Computed values

Ge2SbTe4 (C2/m), interstitial B by r2SCAN+rVV10 => binding energy of one added B atom -0.66 eV, volume that one added B atom takes up 46.1 Å³, change of the cell's net moment with one B atom added 0.00 μB
Hf₄GaC₂ (Cmcm, No. 63), boron at an interstitial site (Bᵢ) by DFT-r2SCAN => binding energy of one added B atom -1.37 eV, volume that one added B atom takes up 7.5 Å³, change of the cell's net moment with one B atom added 0.00 μB